DFT results

TM run on (11-20) As1 In5 N1 P3 surface (space group R3m), 6.1 Å film (remark: doubtful: it includes the strain energy of another functional's geometry) finished: surface energy = 0.7 J/m2
HSE06 hybrid DFT run on Sc2 Sr1 Te4 (space group P21/m), silver dopant on a strontium site, 1 in 4 finished: theoretical widest band gap in the vicinity of the Fermi level = 0.753 eV, theoretical energy gap between occupied and unoccupied states = 0.000 eV
r2SCAN+SOC run on (100) Te1 Ti5 surface (space group Cmmm), 6.0 Å film finished: surface energy = 1.5 J/m2
SevenNet-0 (machine-learned potential) run on Ni2AuSn2 (space group P3m1), (11-20) surface, 8.5 Å film finished: surface energy = 0.7 J/m2
HSE06 hybrid DFT run on Ni3B (trinickel boride) (space group Cmcm), zinc dopant on a nickel site (14-fold site), 1 in 18 finished: substitution energy E_sub = -0.2 eV
HISS+SOC run on Pd1 Pt1 Sc2, (110)-cut slab, about 9 Å thick finished: theoretical electronic band gap = 0.0 eV
DFT-LDA run on (11-20) Ba2 H3 I1 surface (space group P-3m1), 4.4 Å film (remark: doubtful: it includes the strain energy of another functional's geometry) finished: surface energy = 0.5 J/m2
MACE-MPA-0 (machine-learned potential) run on Ge2 Si1 (space group C2221), aluminum dopant on a germanium site (site 2 of 3), 1 in 32 finished: substitution energy E_sub = 0.0 eV